Calculated properties

| Formula | Symmetry | System | Theory | Remark | ³³S nuclear quadrupole coupling constant [MHz] | Integrated spin magnetization in the atom's Voronoi volume [electrons] |
|---|---|---|---|---|---|---|
| cubic In2O3 | - | sulfur dopant on an oxygen site, charge +1, spin 1/2, about C1 symmetry, nucleus: S with 4 In at 2.36 to 2.81 Å and 1 O at 2.38 Å, part of the defect and with the most spin | DD-PBE0 on HSE06 geometries | this charge is never the stable one | -25.3 | 0.425 |
| Si | - | sulfur–vacancy pair (S_Si–V_Si), charge -1, spin 1/2, about Cs symmetry, nucleus: S with 3 Si at 2.31 Å, part of the defect, 3.76 Å from the atom with the most spin | r2SCAN on HSE06 geometries | sensitive to the k-mesh | 23.2 | 0.006 |
| monoclinic indium gallium zinc oxide InGaZnO4 | P2/m, #10 | sulfur dopant on an oxygen site, Ga and Zn ordered in rows, charge +1, spin 1/2, on the O site with 2 Ga and 2 Zn at a mean 2.03 Å, about Cs symmetry, nucleus: S with 2 Ga at 2.25 Å and 2 Zn at 2.27 to 2.46 Å, part of the defect and with the most spin | PBEsol on HSE06 geometries | this charge is never the stable one | -16.4 | 0.419 |
| alpha-quartz SiO2 | - | sulfur dopant on an oxygen site, charge +1, spin 1/2, about C1 symmetry, nucleus: S with 2 Si at 2.17 to 2.18 Å, part of the defect and with the most spin | PBEsol on HSE06 geometries | - | -26.3 | 0.713 |